{"compound": "Cr₂WSi₆", "space_group": "C222, no. 21", "method": "SevenNet-0 (machine-learned potential)", "formation energy per atom [eV/atom]": -0.4}